Compound, System, Functional, Remark, Stable charge with the Fermi level at the VBM of monoclinic HfO2 [e], Stable charge with the Fermi level at the CBM of monoclinic HfO2 [e]
O vacancy near the interface of monoclinic-phase HfO2(001) on an amorphous SiO2 layer, "d = 2.6 Å from interface 2 into the monoclinic HfO2 layer, site with 4 Hf nearest neighbours", DFT-r2SCAN, one site in one model; shallow levels aren't counted, 2, 0.00